DFT results

1. WTa4Te2 (space group I4/mmm, #139): r2SCAN+rVV10 formation energy per atom -0.19 eV atom⁻¹
2. PdTe3Se2 (space group Cm, #8), spin-unpolarized: r2SCAN+rVV10 formation energy per atom -0.17 eV atom⁻¹
3. Ag2F (space group I4/mmm): r2SCAN+rVV10 formation energy per atom -0.82 eV atom⁻¹ [measured: Ag2F (P-3m1): formation enthalpy -0.729 eV/atom (298.15 K)]
4. AgPdTh4 (space group I422, #97): r2SCAN formation energy per atom -0.28 eV atom⁻¹
5. Sn2In2Te3 (space group R-3m, #166): r2SCAN+rVV10 formation energy per atom -0.28 eV atom⁻¹
6. ZrS2 (space group P-3m1, #164): HSE06+D3 formation energy per atom -1.75 eV atom⁻¹ [measured: formation enthalpy -577.4 kJ/mol (hexagonal, 298 K)]
7. NaKH2 (space group I41/amd, #141): r2SCAN+rVV10 formation energy per atom -0.27 eV atom⁻¹
8. AlNaSeS (space group Ima2, #46): r2SCAN+rVV10 formation energy per atom -1.28 eV atom⁻¹
9. Nb2PbO6 (space group P-31m, #162): HSE06 formation energy per atom -2.43 eV atom⁻¹
10. MgK2Se2 (space group Ibam, #72): r2SCAN+rVV10 formation energy per atom -1.46 eV atom⁻¹
11. tetragonal YPO4: r2SCAN formation energy per atom -3.30 eV atom⁻¹
12. Mg2SiTe4 (space group I-4, #82): r2SCAN+rVV10 formation energy per atom -0.58 eV atom⁻¹
13. NbSBr3 (space group C2, #5): r2SCAN+rVV10 formation energy per atom -0.98 eV atom⁻¹
14. ZrAl3MgN5 (space group R3m, #160): r2SCAN formation energy per atom -1.53 eV atom⁻¹
15. Sn4O9P2 (space group P21, #4): r2SCAN+rVV10 formation energy per atom -1.93 eV atom⁻¹
16. NiK2Cl6 (space group Fm-3m, #225): r2SCAN+rVV10 formation energy per atom -1.48 eV atom⁻¹